First-principles data

O vacancy near the amorphous Al2O3/β-Ga2O3(-201) interface, 3.1 Å into the amorphous Al2O3 from interface 1, total charge 0, reaction: the O vacancy + H2 → 2 H on its cations by r²SCAN+rVV10 (remark: one path at one site in one model; not checked against measurements) => E_FS relative to neutral site + H2(g) -0.90 eV
near-interfacial V_O in an amorphous HfO2/In3GaZn2O8 bilayer, both layers amorphous, 2.0 Å into the amorphous In3GaZn2O8 from interface 2, total charge 0, reaction: the O vacancy + H2 → 2 H on its cations by r²SCAN+rVV10 (remark: one path at one site in one model; not checked against measurements) => E_FS relative to neutral site + H2(g) 0.50 eV
near-interface O vacancy in SiO2/Si(001), 0.0 Å into the Si from interface 1, total charge 0, reaction: Si-Si + H2 → Si-H + H-Si by RPBE (remark: one path at one site in one model; the products have a lower arrangement; not checked against measurements) => E_FS relative to neutral site + H2(g) 1.01 eV
missing oxygen atom near the interface of o-HfO2(100) on a-SiO2, 0.7 Å into the orthorhombic HfO2 from interface 1, total charge 0, reaction: among the atoms of the O vacancy + H2, a step that breaks O-Si and forms Hf-O and Hf-H by HISS (remark: one path at one site in one model; not checked against measurements) => E_FS relative to neutral site + H2(g) -1.47 eV
regular Zn-O bond near the a-HfO2/a-InGa3Zn2O8 interface, 0.3 Å into the amorphous HfO2 from interface 1, total charge 0, reaction: Zn-O + H2 → Zn-H + H-O by HISS (remark: one path at one site in one model; the bonds that change differ from those named; an end point may not be fully relaxed; may include a change elsewhere in the stack; the end differs between HSE06 and r2SCAN; not checked against measurements) => E_FS relative to neutral site + H2(g) 0.44 eV
a regular Hf-O bond near the interface of amorphous HfO2 on amorphous InGaZn4O7, 0.9 Å into the amorphous HfO2 from interface 1, total charge 0, reaction: Hf-O + H2 → Hf-H + H-O by HSE06 (remark: one path at one site in one model; an end point may not be fully relaxed; not checked against measurements) => E_FS relative to neutral site + H2(g) 1.57 eV
an O vacancy near the interface of amorphous Al2O3 on amorphous In3GaZn2O8, 0.4 Å into the amorphous Al2O3 from interface 1, total charge 0, reaction: the O vacancy + H2 → 2 H on its cations by HISS (remark: one path at one site in one model; may include a change elsewhere in the stack; not checked against measurements) => E_FS relative to neutral site + H2(g) -0.81 eV
regular Si-O bond near the a-SiO2/a-InGaZnO4 interface, 0.1 Å into the amorphous InGaZnO4 from interface 2, total charge 0, reaction: Si-O + H2 → Si-H + H-O by HSE06 (remark: one path at one site in one model; an end point may not be fully relaxed; the path dips below its end; the products have a lower arrangement; not checked against measurements) => E_FS relative to neutral site + H2(g) 1.60 eV
regular In-O bond near the interface of amorphous Al2O3 on bixbyite In2O3(001), 0.6 Å into the bixbyite In2O3 from interface 2, total charge 0, reaction: In-O + H2 → In-H + H-O by RPBE (remark: one path at one site in one model; the end is hardly a minimum; not checked against measurements) => E_FS relative to neutral site + H2(g) 2.46 eV
regular Ga-O bond near the a-Al2O3/a-InGaZn4O7 interface, 0.3 Å into the amorphous InGaZn4O7 from interface 1, total charge 0, reaction: Ga-O + H2 → Ga-H + H-O by HISS (remark: one path at one site in one model; an end point may not be fully relaxed; the products have a lower arrangement; not checked against measurements) => E_FS relative to neutral site + H2(g) 1.90 eV
near-interfacial V_O in an amorphous Al2O3/InGa3Zn2O8 bilayer, both layers amorphous, 0.4 Å into the amorphous Al2O3 from interface 2, total charge 0, reaction: among the atoms of the O vacancy + H2, a step that breaks Ga-H, Zn-O, Zn-O, O-Al and O-H and forms Ga-H, Zn-O, Zn-O, O-Al, Al-H, Al-O and Al-H by HISS (remark: one path at one site in one model; not checked against measurements) => E_FS relative to neutral site + H2(g) -0.13 eV
near-interfacial V_O in an amorphous Al2O3/InGaZnO4 bilayer, both layers amorphous, 6.4 Å into the amorphous InGaZnO4 from interface 1, total charge 0, reaction: the O vacancy + H2 → 2 H on its cations by r²SCAN (remark: one path at one site in one model; an end point may not be fully relaxed; the path dips below its end; not checked against measurements) => E_FS relative to neutral site + H2(g) 1.04 eV
near-interfacial V_O in an amorphous ZrO2/Al2O3 bilayer, both layers amorphous, 0.1 Å into the amorphous Al2O3 from interface 1, total charge 0, reaction: the O vacancy + H2 → 2 H on its cations by HSE06 (remark: one path at one site in one model; not checked against measurements) => E_FS relative to neutral site + H2(g) -1.61 eV
missing oxygen atom near the interface of o-Hf0.5Zr0.5O2(100) on a-Al2O3, 0.7 Å into the amorphous Al2O3 from interface 1, total charge 0, reaction: the O vacancy + H2 → 2 H on its cations by HSE06 (remark: one path at one site in one model; may include a change elsewhere in the stack; not checked against measurements) => E_FS relative to neutral site + H2(g) -1.25 eV